Computed values

gaseous ZnClI, name: chloroiodozinc by binary-encounter-Bethe (BEB) theory on Hartree-Fock orbitals with an ωB97M-V threshold (remark: not checked against measurements) -> Maxwellian electron-impact ionization rate coefficient at T_e = 2 eV 4.2e-16 m³/s, Maxwellian electron-impact ionization rate coefficient at T_e = 3 eV 3.2e-15 m³/s, Maxwellian electron-impact ionization rate coefficient at T_e = 5 eV 1.9e-14 m³/s, Maxwellian electron-impact ionization rate coefficient at T_e = 10 eV 8.9e-14 m³/s